First-principles data

## CdHg5S2Te4 (P3m1), Sb_Te (site 3 of 4), site fraction 1/12
DFT (PBEsol) results
substitution energy E_sub: 0.83 eV

## HfTa5C6 (P-3m1), Sc_Hf, site fraction 1/4
PET-OMAD-S (machine-learned potential) results
substitution energy E_sub: 0.21 eV

## ordered Sn0.5GeSi1.5N4 (Imm2), O_N (next to 2 Ge and 2 Si), site fraction 1/16
DFT (PBEsol) results
substitution energy E_sub: -0.76 eV

## MgCu2SiS2Se2 (Fmm2), Ga_Si, site fraction 1/4
DFT-LDA results
remark: doubtful: it includes the strain energy of another functional's geometry
substitution energy E_sub: 0.09 eV

## Ti3S4Se2 (P3m1), Te_Se (site 2 of 2), site fraction 1/8
r2SCAN+D3(BJ) results
substitution energy E_sub: 0.71 eV

## In5AlP3As3 (P1), N_P (site 3 of 3), site fraction 1/6
PET-MAD-S 1.6 (machine-learned potential) results
substitution energy E_sub: 0.94 eV

## RuSeTe (P21/c), P_Te, site fraction 1/8
BLYP results
remark: doubtful: it includes the strain energy of another functional's geometry
substitution energy E_sub: 0.24 eV

## NiPt (C2/m), Co_Ni (next to 4 Ni and 8 Pt), site fraction 1/16
hybrid DFT (HSE06) results
remark: doubtful: it includes the strain energy of another functional's geometry
substitution energy E_sub: -1.19 eV

## wurtzite MgSe (P63mc), Ge_Se, site fraction 1/24
hybrid DFT (HSE06) results
remark: doubtful: it includes the strain energy of another functional's geometry
substitution energy E_sub: 5.18 eV

## ScMnPd6 (P4/mmm), Cu_Mn, site fraction 1/4
SevenNet-l3i5 (machine-learned potential) results
substitution energy E_sub: 0.72 eV

## Ga7AlN5As3 (P1), C_N (site 3 of 5), site fraction 1/10
hybrid DFT (HSE06) results
remark: doubtful: it includes the strain energy of another functional's geometry
substitution energy E_sub: 0.89 eV

## Hf3Zr4TaN8 (R-3m), Pb_Zr (site 1 of 2), site fraction 1/8
PET-OMat-S (machine-learned potential) results
substitution energy E_sub: 5.82 eV

## HfPtSi (Pnma), Ag_Hf, site fraction 1/8
optB88-vdW results
remark: doubtful: it includes the strain energy of another functional's geometry
substitution energy E_sub: 3.12 eV

## PtZn3 (Pm-3m), Mn_Pt, site fraction 1/8
DFT (PBEsol) results
substitution energy E_sub: 1.50 eV

## ThSi2-type YSi2 (I41/amd), V substituting for Y, 1 in 10
MACE-MPA-0 (machine-learned potential) results
substitution energy E_sub: 3.22 eV

## Mo3Ru (Pm-3n), Ag substituting for Ru, 1 in 8
DFT-LDA results
remark: doubtful: it includes the strain energy of another functional's geometry
substitution energy E_sub: 1.35 eV

## Co3GaAl3 (R-3m), Pb_Ga, site fraction 1/4
DFT (r2SCAN) results
remark: doubtful
substitution energy E_sub: 2.22 eV

## Ti2Si2MoC5 (P3m1), Mg_Ti (site 1 of 2), site fraction 1/8
DFT (r2SCAN) results
substitution energy E_sub: 2.28 eV

## Cu2HgSnTe4 (I-42m), Re substituting for Hg, 1 in 4
DFT (r2SCAN) results
substitution energy E_sub: 2.87 eV

## V (Im-3m), Sn substituting for V, 1 in 32
DFT (PBEsol) results
substitution energy E_sub: -0.42 eV

## GeSi7 (R-3m), N substituting for Ge, under +0.8% of biaxial strain in the (0001) plane ({111} on the underlying cubic axes), 1 in 4
SevenNet-l3i5 (machine-learned potential) results
substitution energy E_sub: 0.44 eV

## AgAsO3 (R-3), Li_Ag, site fraction 1/8
hybrid DFT (HSE06) results
remark: doubtful: it includes the strain energy of another functional's geometry
substitution energy E_sub: -3.45 eV

## Hf2Zr2Al3 (P6/mmm), Nb substituting for Zr, 1 in 12
hybrid DFT (HSE06) results
remark: doubtful: it includes the strain energy of another functional's geometry
substitution energy E_sub: 0.68 eV

## MgB4 (Pnma), Be_B (5-fold site), site fraction 1/32
DFT-LDA results
remark: doubtful
substitution energy E_sub: 1.64 eV